Compound; Symmetry; System; Functional; Result
fcc In; -; point defect Zn_{In}, 1 in 27; PBE; "lattice parameter a 4.763 Å; mean distance between the dopant and its 12 nearest neighbours 3.309 Å; atomic volume change ΔΩ/Ω0 -1.190 %"
GeSb2SeTe3; #160; -; rev-vdW-DF2; "lattice parameter a 4.227 Å; cell length c 40.38 Å; theoretical density 6.201 g/cm^3; mean NN distance 2.936 Å; mean interlayer d-spacing 13.46 Å"
Cu4SbAs; P4mm; -; PBE; "lattice parameter a 3.939 Å; cell length c 6.043 Å"
Zn3SSeTe; P3m1; -; PBE; "lattice parameter a 4.094 Å; cell length c 20.13 Å"